r2SCAN ΔSCF on r2SCAN+rVV10 geometries gives a surface Hf atom (bonded to H and 6 O; 0.9 Å below the adsorbate-free surface's top heavy atom; one of 2 alike) beside intact adsorbed SiH4 on clean m-HfO2(-111) (coverage 0.76 per nm²) (remark: its lab check passed, but had no case like this; its calibration, in a metal, may not carry over; at best metastable, as a reacted form is lower; less sure for a transition metal in a compound) an EB(Hf 4f7/2) (adsorbate-free surface E_vac = 0, calibrated to one experimental line) of 21.47 eV.